First-principles data

Compound, Space group, Case, Functional, Remark, Result, experimental value
VMoP2, P-6m2, -, MACE-MPA-0 (machine-learned potential), -, Hill-averaged shear modulus G_H 57.44 GPa; isotropic Young's modulus in the Voigt–Reuss–Hill (VRH) scheme 154.0 GPa; single-crystal elastic constant C11 279.0 GPa; single-crystal elastic constant C12 127.6 GPa; single-crystal elastic constant C13 154.9 GPa; single-crystal elastic constant C33 147.5 GPa, -
WAl5, P6322, -, EAM (force field), -, Hill-averaged shear modulus G_H 23.32 GPa; isotropic Young's modulus in the Voigt–Reuss–Hill (VRH) scheme 63.33 GPa; single-crystal elastic constant C11 117.2 GPa; single-crystal elastic constant C12 66.64 GPa; single-crystal elastic constant C13 46.95 GPa; single-crystal elastic constant C33 113.9 GPa, -
AlGaN2, P4/mmm, -, PBE+D3, -, Hill-averaged shear modulus G_H 183.8 GPa; isotropic Young's modulus in the Voigt–Reuss–Hill (VRH) scheme 439.5 GPa; single-crystal elastic constant C11 538.4 GPa; single-crystal elastic constant C12 17.39 GPa; single-crystal elastic constant C13 166.0 GPa, -
LaScSi2O7, C2, -, PBE, -, Hill-averaged shear modulus G_H 55.53 GPa; isotropic Young's modulus in the Voigt–Reuss–Hill (VRH) scheme 146.1 GPa; Poisson's ratio (Voigt–Reuss–Hill average) 0.316; longitudinal wave velocity of the polycrystalline aggregate 7.118 km/s; polycrystalline shear wave velocity 3.695 km/s, -
GaAlP2, P3m1, -, PET-MAD-S 1.6 (machine-learned potential), -, Hill-averaged shear modulus G_H 48.98 GPa; isotropic Young's modulus in the Voigt–Reuss–Hill (VRH) scheme 122.2 GPa; single-crystal elastic constant C11 151.7 GPa; single-crystal elastic constant C12 52.71 GPa; single-crystal elastic constant C13 34.89 GPa; single-crystal elastic constant C33 178.7 GPa, -
Ni4GeSi3, Pm, -, SevenNet-0 (machine-learned potential), -, Hill-averaged shear modulus G_H 35.58 GPa; isotropic Young's modulus in the Voigt–Reuss–Hill (VRH) scheme 99.24 GPa, -
GaAlAsSb, P3m1, -, PBEsol, doubtful, Hill-averaged shear modulus G_H 29.50 GPa; isotropic Young's modulus in the Voigt–Reuss–Hill (VRH) scheme 75.93 GPa; single-crystal elastic constant C11 97.76 GPa; single-crystal elastic constant C12 45.68 GPa; single-crystal elastic constant C13 29.80 GPa; single-crystal elastic constant C33 129.4 GPa, -
zinc silicon nitride (ZnSiN2), P3m1, -, PET-OMAD-S (machine-learned potential), -, Hill-averaged shear modulus G_H 94.20 GPa; isotropic Young's modulus in the Voigt–Reuss–Hill (VRH) scheme 241.0 GPa; single-crystal elastic constant C11 321.1 GPa; single-crystal elastic constant C12 124.0 GPa; single-crystal elastic constant C13 90.27 GPa; single-crystal elastic constant C33 386.6 GPa, -
NaLaHf2O6, P4/mmm, -, MACE-MPA-0 (machine-learned potential), -, Hill-averaged shear modulus G_H 79.46 GPa; isotropic Young's modulus in the Voigt–Reuss–Hill (VRH) scheme 206.8 GPa; single-crystal elastic constant C11 318.4 GPa; single-crystal elastic constant C12 79.98 GPa; single-crystal elastic constant C13 108.8 GPa; single-crystal elastic constant C33 331.4 GPa, -
VMo2TaC4, R3m, -, PET-OMAD-S (machine-learned potential), -, Hill-averaged shear modulus G_H 156.8 GPa; isotropic Young's modulus in the Voigt–Reuss–Hill (VRH) scheme 402.8 GPa; single-crystal elastic constant C11 509.6 GPa; single-crystal elastic constant C12 196.7 GPa; single-crystal elastic constant C13 227.9 GPa; single-crystal elastic constant C33 477.4 GPa, -
V4ZnC3, P63/mmc, -, MACE-MPA-0 (machine-learned potential), -, Hill-averaged shear modulus G_H 124.2 GPa; isotropic Young's modulus in the Voigt–Reuss–Hill (VRH) scheme 317.5 GPa; single-crystal elastic constant C11 389.1 GPa; single-crystal elastic constant C12 145.4 GPa; single-crystal elastic constant C13 166.8 GPa; single-crystal elastic constant C33 415.0 GPa, -
Co2NiPt, I4/mmm, -, PET-OMat-S (machine-learned potential), -, Hill-averaged shear modulus G_H 94.40 GPa; isotropic Young's modulus in the Voigt–Reuss–Hill (VRH) scheme 238.0 GPa; single-crystal elastic constant C11 250.8 GPa; single-crystal elastic constant C12 148.5 GPa; single-crystal elastic constant C13 113.0 GPa; single-crystal elastic constant C33 245.7 GPa, -
In4GaAl2Sb7, R3m, -, MACE-MPA-0 (machine-learned potential), -, Hill-averaged shear modulus G_H 19.84 GPa; isotropic Young's modulus in the Voigt–Reuss–Hill (VRH) scheme 51.70 GPa; single-crystal elastic constant C11 75.03 GPa; single-crystal elastic constant C12 29.76 GPa; single-crystal elastic constant C13 24.97 GPa; single-crystal elastic constant C33 83.71 GPa, -
W5Nb, Cmmm, -, PET-OMat-S (machine-learned potential), -, Hill-averaged shear modulus G_H 117.7 GPa; isotropic Young's modulus in the Voigt–Reuss–Hill (VRH) scheme 308.5 GPa; Poisson's ratio (Voigt–Reuss–Hill average) 0.311; longitudinal wave velocity of the polycrystalline aggregate 5.021 km/s; polycrystalline shear wave velocity 2.630 km/s; Debye characteristic temperature from elastic data 344.3 K, -
YIn2N3, P-3m1, -, PET-OMAD-S (machine-learned potential), -, Hill-averaged shear modulus G_H 87.59 GPa; isotropic Young's modulus in the Voigt–Reuss–Hill (VRH) scheme 222.4 GPa; single-crystal elastic constant C11 303.7 GPa; single-crystal elastic constant C12 108.0 GPa; single-crystal elastic constant C13 87.38 GPa; single-crystal elastic constant C33 278.3 GPa, -
Ga3N2Sb, P3m1, -, SevenNet-0 (machine-learned potential), doubtful: the cell is unstable against strain in DFT, Hill-averaged shear modulus G_H 18.69 GPa; isotropic Young's modulus in the Voigt–Reuss–Hill (VRH) scheme 50.34 GPa; single-crystal elastic constant C11 125.9 GPa; single-crystal elastic constant C12 65.87 GPa; single-crystal elastic constant C13 17.97 GPa; single-crystal elastic constant C33 73.82 GPa, -
In2AlN3, I-4m2, on the lattice of Ga2AlN3, PBE, -, Hill-averaged shear modulus G_H 36.33 GPa; isotropic Young's modulus in the Voigt–Reuss–Hill (VRH) scheme 105.1 GPa; single-crystal elastic constant C11 425.2 GPa; single-crystal elastic constant C12 243.9 GPa; single-crystal elastic constant C13 316.1 GPa, -
Ge, P43212, -, CHGNet 0.3.0 (machine-learned potential), doubtful: it relaxed to a cell whose proportions differ from the given one's by over 8%, Hill-averaged shear modulus G_H 6.77 GPa; isotropic Young's modulus in the Voigt–Reuss–Hill (VRH) scheme 19.33 GPa; energy relative to the P63/mmc phase 42.30 meV/atom; Poisson's ratio (Voigt–Reuss–Hill average) 0.427; empirically predicted hardness H_V 1.023 GPa; longitudinal wave velocity of the polycrystalline aggregate 3.032 km/s, "Ge (Fd-3m): shear modulus = 54.5 GPa (isotropic aggregate from single-crystal elastic constants), Young's modulus = 132 GPa, Poisson's ratio = 0.278 (close to -s12/s11, cube-axis value), longitudinal speed of sound = 5400 m/s; Ge (diamond, Fd-3m): Knoop hardness = 800 kgf/mm² (298 K)"
In2Al2As3Bi, R3m, -, SevenNet-0 (machine-learned potential), -, Hill-averaged shear modulus G_H 15.73 GPa; isotropic Young's modulus in the Voigt–Reuss–Hill (VRH) scheme 42.43 GPa; single-crystal elastic constant C11 66.22 GPa; single-crystal elastic constant C12 33.35 GPa; single-crystal elastic constant C13 36.54 GPa; single-crystal elastic constant C33 76.92 GPa, -
Zr4MgGeC2, P-6m2, -, PET-MAD-S 1.6 (machine-learned potential), -, Hill-averaged shear modulus G_H 60.39 GPa; isotropic Young's modulus in the Voigt–Reuss–Hill (VRH) scheme 149.8 GPa; single-crystal elastic constant C11 211.2 GPa; single-crystal elastic constant C12 49.66 GPa; single-crystal elastic constant C13 47.52 GPa; single-crystal elastic constant C33 161.6 GPa, -
HfTa2Nb2C5, R-3m, -, PET-MAD-S 1.6 (machine-learned potential), -, Hill-averaged shear modulus G_H 158.2 GPa; isotropic Young's modulus in the Voigt–Reuss–Hill (VRH) scheme 393.1 GPa; single-crystal elastic constant C11 461.7 GPa; single-crystal elastic constant C12 134.2 GPa; single-crystal elastic constant C13 174.2 GPa; single-crystal elastic constant C33 397.5 GPa, -
In2GaPSb2, Imm2, -, PBE, doubtful, Hill-averaged shear modulus G_H 24.47 GPa; isotropic Young's modulus in the Voigt–Reuss–Hill (VRH) scheme 62.02 GPa; Poisson's ratio (Voigt–Reuss–Hill average) 0.267; empirically predicted hardness H_V 3.696 GPa; longitudinal wave velocity of the polycrystalline aggregate 3.855 km/s; polycrystalline shear wave velocity 2.173 km/s, -
beta-copper monochloride, -, -, GFN1-xTB (tight binding), -, Hill-averaged shear modulus G_H 12.31 GPa; isotropic Young's modulus in the Voigt–Reuss–Hill (VRH) scheme 34.53 GPa; single-crystal elastic constant C11 75.18 GPa; single-crystal elastic constant C12 51.55 GPa; single-crystal elastic constant C13 48.34 GPa, "CuCl (F-43m): shear modulus = 8.9 GPa, Young's modulus = 24.8 GPa"
LaYNb2O8, C2, -, MACE-MPA-0 (machine-learned potential), -, Hill-averaged shear modulus G_H 47.63 GPa; isotropic Young's modulus in the Voigt–Reuss–Hill (VRH) scheme 126.2 GPa; Poisson's ratio (Voigt–Reuss–Hill average) 0.325; longitudinal wave velocity of the polycrystalline aggregate 5.774 km/s; polycrystalline shear wave velocity 2.938 km/s; Debye characteristic temperature from elastic data 410.8 K, -
InGaSe2, P-3m1, -, PET-OMAD-S+D3(BJ) (machine-learned potential), -, Hill-averaged shear modulus G_H 18.15 GPa; isotropic Young's modulus in the Voigt–Reuss–Hill (VRH) scheme 46.53 GPa; single-crystal elastic constant C11 76.81 GPa; single-crystal elastic constant C12 28.28 GPa; single-crystal elastic constant C13 16.09 GPa; single-crystal elastic constant C33 53.91 GPa, -
InGaAlN3, Cm, -, PET-OMAD-S+D3(BJ) (machine-learned potential), -, Hill-averaged shear modulus G_H 81.04 GPa; isotropic Young's modulus in the Voigt–Reuss–Hill (VRH) scheme 210.5 GPa; Poisson's ratio (Voigt–Reuss–Hill average) 0.298; empirically predicted hardness H_V 12.24 GPa; longitudinal wave velocity of the polycrystalline aggregate 6.963 km/s; polycrystalline shear wave velocity 3.732 km/s, -
HgZnSe2, P3m1, -, SevenNet-0 (machine-learned potential), -, Hill-averaged shear modulus G_H 14.19 GPa; isotropic Young's modulus in the Voigt–Reuss–Hill (VRH) scheme 38.67 GPa; single-crystal elastic constant C11 65.35 GPa; single-crystal elastic constant C12 40.22 GPa; single-crystal elastic constant C13 32.24 GPa; single-crystal elastic constant C33 81.14 GPa, -
RbTlMg2F6, P4/mmm, -, PET-MAD-S 1.6 (machine-learned potential), -, Hill-averaged shear modulus G_H 46.46 GPa; isotropic Young's modulus in the Voigt–Reuss–Hill (VRH) scheme 114.6 GPa; single-crystal elastic constant C11 128.3 GPa; single-crystal elastic constant C12 43.13 GPa; single-crystal elastic constant C13 43.33 GPa; single-crystal elastic constant C33 128.6 GPa, -
GaAl2As2Sb, P3m1, -, LDA, -, Hill-averaged shear modulus G_H 38.18 GPa; isotropic Young's modulus in the Voigt–Reuss–Hill (VRH) scheme 95.93 GPa; single-crystal elastic constant C11 121.6 GPa; single-crystal elastic constant C12 39.73 GPa; single-crystal elastic constant C13 33.22 GPa; single-crystal elastic constant C33 134.9 GPa, -
InAlN2, R-3m, -, PBEsol, -, Hill-averaged shear modulus G_H 134.7 GPa; isotropic Young's modulus in the Voigt–Reuss–Hill (VRH) scheme 334.1 GPa; single-crystal elastic constant C11 410.8 GPa; single-crystal elastic constant C12 133.5 GPa; single-crystal elastic constant C13 93.60 GPa, -
CoCu, R-3m, -, MEAM (force field), -, Hill-averaged shear modulus G_H 67.05 GPa; isotropic Young's modulus in the Voigt–Reuss–Hill (VRH) scheme 180.7 GPa; energy relative to the C2/m phase -29.16 meV/atom; Poisson's ratio (Voigt–Reuss–Hill average) 0.347; longitudinal wave velocity of the polycrystalline aggregate 5.719 km/s; polycrystalline shear wave velocity 2.766 km/s, -
Ti2Nb3CrN6, Cm, -, PET-OMat-S (machine-learned potential), -, Hill-averaged shear modulus G_H 108.9 GPa; isotropic Young's modulus in the Voigt–Reuss–Hill (VRH) scheme 286.7 GPa, -